Calculated properties

A neutral F vacancy (4-fold site) in CsSrF3 (P4/mbm) (40-atom cell, from the pure elements) was studied in HSE06 (remark: doubtful: it includes the strain energy of another functional's geometry), where its defect formation energy equals 6.5 eV. Within r2SCAN, Sb_Bi in tetragonal Pt₉In₂Bi (P4/mmm, No. 123) (substituted fraction x = 1/4) is found to have a density of electronic states g(E) within roughly 0.4 eV on either side of the Fermi level of 0.476 states/eV per atom. Within r2SCAN, tetragonal GaAl₄As₅ (I-4m2, No. 119) is found to have a volume per atom of 23 Å³ per atom. Ru_Bi in mullite-type Bi₂Al₄O₉ (substituted fraction x = 1/4) was studied in HSE06, where its cell parameter a equals 7.696 Å, its b lattice parameter equals 8.083 Å, its length of lattice vector c equals 5.687 Å, its mean dopant-site bond length (CN = 4) equals 1.998 Å and its relative change in mean atomic volume equals -1.196 %. Within r2SCAN, Sc6Sn2N (Fm-3m) is found to have a volume per atom of 20 Å³ per atom. tetragonal AgLiCdSiS₄ (I-4, No. 82) was studied in mBJ, where its median optical transition energy equals 7.633 eV. Neutral Cuᵢ in rhombohedral Mg₂STe (R3m, No. 160) (vs. pure elements, 64 atoms/cell) was studied in LDA (remark: doubtful: it includes the strain energy of another functional's geometry), where its defect formation energy equals 2.2 eV. Within LDA, a (110) slab of cubic VMo (Pm-3m, No. 221) (film 12.9 angstroms in thickness) is found to have a density of electronic states g(E) within roughly 0.2 eV on either side of the Fermi level of 0.893 states/eV per atom.